Simulation summary

1. TiPt0.75Ir2.25 in Pm-3m, No. 221, random substitutional alloy: DFT (r2SCAN) mean nearest neighbour distances (Ti–Pt) 2.75 Å, mean nearest neighbour distances (Ti–Ir) 2.73 Å, mean nearest neighbour distances (Pt–Pt) 2.75 Å, mean nearest neighbour distances (Pt–Ir) 2.74 Å, mean nearest neighbour distances (Ir–Ir) 2.73 Å
2. Y0.5Ca0.5TiO3 in Pnma, No. 62, random substitutional alloy: r2SCAN+U mean nearest neighbour distances (Y–O) 2.43 Å, mean nearest neighbour distances (Ca–O) 2.51 Å
3. Ba3MnVO8 in R-3m, No. 166, random substitutional alloy: r2SCAN+U mean nearest neighbour distances (Mn–O) 1.69 Å, mean nearest neighbour distances (V–O) 1.71 Å
4. BaZr0.762Sn0.238O3 in Pm-3m, random alloy: DFT (r2SCAN) mean nearest neighbour distances (Zr–O) 2.10 Å, mean nearest neighbour distances (Sn–O) 2.08 Å
5. Hf1.5Ti1.5Ni20B6 in Fm-3m, No. 225, random substitutional alloy: DFT (r2SCAN) mean nearest neighbour distances (Hf–Ni) 2.54 Å, mean nearest neighbour distances (Hf–B) 2.81 Å, mean nearest neighbour distances (Ti–Ni) 2.48 Å, mean nearest neighbour distances (Ti–B) 2.81 Å
6. MgGe0.625Si0.375As2 in I-42d, random alloy: DFT (r2SCAN) mean nearest neighbour distances (Ge–As) 2.43 Å, mean nearest neighbour distances (Si–As) 2.36 Å
7. Fe0.25Cd0.75Pt in P4/mmm, random alloy: DFT (r2SCAN) mean nearest neighbour distances (Fe–Fe) 2.88 Å, mean nearest neighbour distances (Fe–Cd) 2.98 Å, mean nearest neighbour distances (Fe–Pt) 2.73 Å, mean nearest neighbour distances (Cd–Cd) 2.94 Å, mean nearest neighbour distances (Cd–Pt) 2.83 Å
8. La3Ta0.2Sb0.8O7 in Cmcm, No. 63, random substitutional alloy: DFT (r2SCAN) mean nearest neighbour distances (Ta–O) 2.00 Å, mean nearest neighbour distances (Sb–O) 2.00 Å